Simulation summary

| Compound | Space group | Theory | Remark | Mg2Sc2Cu–Mg2Sc2Zn mixing energy (I4/mmm endmembers as reference) [meV/atom] |
|---|---|---|---|---|
| Mg4Sc4ZnCu | Cmmm, orthorhombic | SCAN+rVV10 | doubtful | 6.790 |